Computed values

* Mn6O11(OH) (space group Cc): DFT (r2SCAN) theoretical density 4.88 g cm⁻³, E_hull (compound itself excluded from the hull) 13 meV/atom, crystal binding energy relative to isolated atoms 4.87 eV atom⁻¹
* Cd3CrO6 (space group P-1): r²SCAN+rVV10 theoretical density 6.12 g cm⁻³, E_hull (compound itself excluded from the hull) 60 meV/atom, crystal binding energy relative to isolated atoms 3.99 eV atom⁻¹
* Na2AgP (space group Cmcm): DFT (r2SCAN) electronic part of the relative permittivity (ε_el) 8.87
* CuNi3O6 (space group P-1), (01-1) face: DFT (r2SCAN) electron work function 6.50 eV
* AuSi (space group Cmcm): r²SCAN, intrinsic part, bands filled at 300 K spin-Hall conductivity (SHC) at the r²SCAN level -6 ħ/e S/cm, r2SCAN spin Hall conductivity with spin polarization parallel to the spin current 9 ħ/e S/cm
* K2BaSnTe4 (space group I-42m): r²SCAN with the gap of HSE06, with independent particles largest principal value of the long-wavelength refractive index n_∞ 2.53, Wemple–DiDomenico oscillator energy 4.4 eV
* Sn3WO6 (space group C2/c), (001) face: r²SCAN+rVV10 valence band maximum below the vacuum level 6.11 eV
* Cs2NaSbBr6 (space group Fm-3m): r²SCAN+rVV10 K_0 20 GPa